Simulation summary

Within r²SCAN, B4RuV [Pmmn, #59] is found to have a magnetic moment of 0.00 μB per atom. Within r2SCAN+rVV10, O3PdZn2 [Immm, #71] is found to have a magnetic moment of 0.00 μB per atom. Within r2SCAN+rVV10, Bi2PbTe4 [C2/c, #15] is found to have a magnetic moment of 0.00 μB per atom. Within r2SCAN+rVV10, LiIn2S4 [Fd-3m] is found to have a magnetic moment of 0.14 μB per atom. ScAs [P-6m2] was studied in r²SCAN, where its magnetic moment equals 0.00 μB per atom. Within r2SCANh, SrC2N4H2 [C2/c, #15] is found to have a magnetic moment of 0.00 μB per atom. Within r²SCAN, O26SbTa3Zr8 [Pnc2, #30] is found to have a magnetic moment of 0.00 μB per atom. Ge2S2Sr [P-3m1, #164] was studied in r2SCAN+rVV10, where its magnetic moment equals 0.00 μB per atom. Within r²SCAN, Bi3Ge3LaS9Se3 [Cc, #9] is found to have a magnetic moment of 0.00 μB per atom. Within r2SCAN+rVV10, As4Cd [P41212, #92] is found to have a magnetic moment of 0.00 μB per atom. Within vdW-DF-cx, Te5Ti [Cmcm, #63] is found to have a magnetic moment of 0.00 μB per atom. ordered Mg0.25Zn0.75O [Pmc21, #26] was studied in r²SCAN, where its magnetic moment equals 0.00 μB per atom. Ca2O8W3 [Cm, #8] was studied in r2SCAN+U, where its magnetic moment equals 0.00 μB per atom. F6MgPt [R-3, #148] was studied in r²SCAN, where its magnetic moment equals 0.00 μB per atom. SbTe4Y [P4/nmm, #129] was studied in optB86b-vdW, where its magnetic moment equals 0.00 μB per atom. BaO3Sb [Fm-3m, #225] was studied in r²SCAN, where its magnetic moment equals 0.00 μB per atom. Cs2PbSi [I41/a, #88] was studied in HSE, where its magnetic moment equals 0.00 μB per atom. Be3F9MgNO [P3c1, #158] was studied in r2SCAN+rVV10, where its magnetic moment equals 0.00 μB per atom. Within rev-vdW-DF2, HgNbS2 [P63/mmc] is found to have a magnetic moment of 0.00 μB per atom. Within r²SCAN, Ge [P41212] is found to have a magnetic moment of 0.00 μB per atom. Within HSE, CdLa2O9Ti2Zn [P21/c, #14] is found to have a magnetic moment of 0.00 μB per atom. Ga4Ge3O12 [C2/m, #12] was studied in r²SCAN, where its magnetic moment equals 0.00 μB per atom. Within r²SCAN, Al4F18MgNiTl2 [P-1, #2] (remark: the magnetic order is undecided) is found to have a magnetic moment of 0.08 μB per atom. AsCs2Ga2O9Ta [P21/m, #11] was studied in r²SCAN, where its magnetic moment equals 0.00 μB per atom. Al3B8V [P6/mmm, #191] was studied in r²SCAN, where its magnetic moment equals 0.00 μB per atom. Within r²SCAN, ZrIBr [Cm] is found to have a magnetic moment of 0.00 μB per atom. Within r2SCAN+rVV10, HgSe2Ta [P-6m2, #187] is found to have a magnetic moment of 0.00 μB per atom. C2CuZn3 [P3m1, #156] was studied in r²SCAN, where its magnetic moment equals 0.00 μB per atom. Pd2PoTe [P-6m2, #187] was studied in GGA-PBEsol, where its magnetic moment equals 0.00 μB per atom. Within r²SCAN, stannite Cu2ZnSiTe4 [I-42m] is found to have a magnetic moment of 0.00 μB per atom. Within r²SCAN, FeNiPt2 [P4/mmm, #123] is found to have a magnetic moment of 1.21 μB per atom. Cs2LiO4Ta [Cmc21, #36] was studied in HSE, where its magnetic moment equals 0.00 μB per atom.